Simulation summary

PET-OMat-S (machine-learned potential) run on Ga (I-43d), +0.8% uniaxial strain along [111] finished: strain energy per atom = -1.108 meV/atom, applied uniaxial stress (σ > 0 for tension) = -1.239 GPa
DFT (PBE) run on Ta3Nb4VC4 (P3m1) (remark: doubtful: it includes the strain energy of another functional's geometry) finished: enthalpy of formation = -0.56 eV per atom
DFT (PBE) run on Zr2NbRu3Si3 (Amm2) finished: electronic DOS in a window of about ±0.2 eV centered on the Fermi energy = 0.605 states/eV per atom
revPBE run on NdRh3C (Pm-3m) (remark: doubtful) finished: electronic DOS in a window of about ±0.2 eV centered on the Fermi energy = 0.175 states/eV per atom